First-principles data

| compound | symmetry | theory | remark | formation energy from the elements [eV atom⁻¹] | experiment |
|---|---|---|---|---|---|
| Co6NiTa2Si2 | P3m1 | r²SCAN | - | -0.1 | - |
| La2Pd3ZnSb4 | P-4m2 | r²SCAN | - | -0.9 | - |
| Ta4V6SnSi | P-3m1 | r²SCAN | - | -0.2 | - |
| WC | P213 | PBEsol | - | 0.7 | WC (simple hexagonal metal sublattice, P-6m2): formation enthalpy = -41 kJ/mol (298 K) |
| Bi2LaAlO6 | P4/mmm | vdW-DF2 | doubtful: it includes the strain energy of another functional's geometry | -1.9 | - |
| YPd2Sb | Fm-3m | HSE06 | - | -1.1 | - |
| Au4SnSb | P4mm | SevenNet-l3i5 (machine-learned potential) | doubtful: it relaxed to a cell whose proportions differ from the given one's by over 8% | -0.1 | - |
| Au2PSe | R-3m | r²SCAN | - | 0.1 | - |
| potassium hexafluorotantalate | P42/mcm | r²SCAN | - | -3.5 | - |
| HfV2C2 | R-3m | optB88-vdW | doubtful: it includes the strain energy of another functional's geometry | -0.6 | - |
| CaCu3Si2 | C2/m | BEEF-vdW | doubtful: it includes the strain energy of another functional's geometry | -0.2 | - |
| Mn3Cu2Mg3 | Immm | PET-OMat-S (machine-learned potential) | - | 0.2 | - |
| Zr3AlC | Pm-3m | PET-OMat-S (machine-learned potential) | - | -0.6 | - |
| Zr2TiSe3Te3 | P3m1 | HSE06+D3(BJ) | doubtful: it includes the strain energy of another functional's geometry | -1.2 | - |
| Pd6InSb | P4/mmm | HSE06 | doubtful: it includes the strain energy of another functional's geometry | -0.6 | - |
| NdPt2Si2 | I4/mmm | PBEsol | - | -1.0 | - |
| AlPd6Te | P4/mmm | r²SCAN-L | - | -0.4 | - |
| MoAg7 | I4/mmm | LDA | not the ground state; doubtful: it includes the strain energy of another functional's geometry | 0.4 | - |
| LiAgB2S4 | I-4 | PET-MAD-S 1.6 (machine-learned potential) | - | -0.7 | - |
| Ba2PtNi3 | R-3m | PBEsol | - | -0.2 | - |
| SrCo3O4 | Cmmm | r²SCAN+rVV10 | doubtful | -1.5 | - |
| AuScSe2 | P3m1 | RPA@r²SCAN | doubtful: it includes the strain energy of another functional's geometry | -1.0 | - |
| Cs2CaZn2S4 | C2/m | r²SCAN+SOC | - | -1.5 | - |
| In4BiS3 | I4/mmm | LDA | doubtful: it includes the strain energy of another functional's geometry | -0.4 | - |